DFT results

| formula | symmetry | theory | lowest optical phonon at the zone centre (negative if imaginary) [cm⁻¹] |
|---|---|---|---|
| MnPd3Ni4 | I4/mmm, No. 139 | PBEsol | 120.0 |
| SrPdIrAl5 | Imm2, No. 44 | HSE06 | 73.67 |
| Cr2Ni3 | I4/mmm, No. 139 | SevenNet-l3i5 (machine-learned potential) | 102.8 |
| Hf3Sn | Pm-3n | PET-OMat-S (machine-learned potential) | 68.02 |